DFT results

Formula; Space group; Functional; Net magnetic moment [μB/atom]
EuPb2P2; P63/mmc; r²SCAN+rVV10; 0.00